2D heterostructure WSeS/PtTeSe by r²SCAN+rVV10 with HSE06 band edges (remark: this method failed a lab check: barrier for holes) -> hole barrier from PtTeSe into WSeS 0.258 eV
Sb2Te3(0001)/hexagonal CdSe(10-10) interface, coincidence cell 3 by r²SCAN+rVV10 -> work of separation per unit area 0.351 J/m2, smallest cross-interface atomic separation 3.16 angstrom, interface dipole Δ -0.696 eV
TiSi2(111) (Fddd)/6H SiC(10-10) interface by r²SCAN+rVV10 -> smallest cross-interface atomic separation 1.93 angstrom
film of Ag(111) on ZnAl2O4(001) by r²SCAN+rVV10 with HSE06 band edges -> n-type barrier height 2.48 eV